Calculated properties

When gaseous BF3(OH2) (name: aquatrifluoroboron) is calculated with ωB97M-V//ωB97X-D3(BJ), the contribution of oxygen 2p atomic orbitals to the molecular orbital holding the excess electron in the dissociated anion is 73 %, the contribution of fluorine 2p atomic orbitals to the molecular orbital holding the excess electron in the dissociated anion is 15 %, the contribution of hydrogen 1s atomic orbitals to the molecular orbital holding the excess electron in the dissociated anion is 10 % and the r.m.s. radius of the captured electron's orbital in the anion after dissociation is 1.5 angstrom.